Calculated properties

Crystal  Space group  System  Functional  Remark  Substitution energy [eV]
Cd6HgSe3Te4  Imm2, #44  point defect S_Te (site 1 of 4), 1 in every 8 substituted  DFT-LDA  doubtful: it includes the strain energy of another functional's geometry  -0.81
niobium(II) oxide (NbO)  Pm-3m, #221  point defect Ag_Nb, 1 in every 12 substituted  PET-OMat-S (machine-learned potential)  -  2.85
Pb3CdTe4  Cmmm, #65  point defect Ag_Pb (site 2 of 2), 1 in every 12 substituted  optB88-vdW  doubtful: it includes the strain energy of another functional's geometry  1.46
CoNiAs  F-43m, #216  point defect Cu_Co, 1 in every 8 substituted  SevenNet-0 (machine-learned potential)  -  0.32
CdHg2SeTe2  I-4m2, #119  vanadium at the Cd position, 1 in every 5 substituted  vdW-DF2  doubtful: it includes the strain energy of another functional's geometry  0.71
Sc3Ir2Ga3  P31m, #157  point defect La_Sc, 1 in every 9 substituted  DFT (PBEsol)  doubtful: it relaxed to a cell whose proportions differ from the given one's by over 8%  0.81
LiBa2ReN4  P21/m, #11  point defect Tc_Re, 1 in every 4 substituted  DFT (PBEsol)  doubtful: two programs disagree under PBEsol  0.76
RuCoCu2Al4  P4mm  Cd substituting for Al (next to 6 Al, 4 Co and 4 Cu), 1 in 16  DFT (PBEsol)  -  1.49
digallium pentatelluride (Ga2Te5)  I4/m, #87  point defect Ir_Ga, 1 in every 8 substituted  DFT (PBEsol)  -  1.73
CaRh6As4  P-6m2  Bi substituting for As (9-fold site), 1 in 12  r2SCAN+SOC  doubtful: it includes the strain energy of another functional's geometry  2.17
MgZr3N  Pmmm, #47  point defect S_N, 1 in every 6 substituted  MS0  doubtful: it includes the strain energy of another functional's geometry  1.52
Chevrel-phase Mo3Te4  -  point defect Br_Te (3-fold site), 1 in every 16 substituted  HSE06 hybrid DFT  doubtful: it includes the strain energy of another functional's geometry  -0.65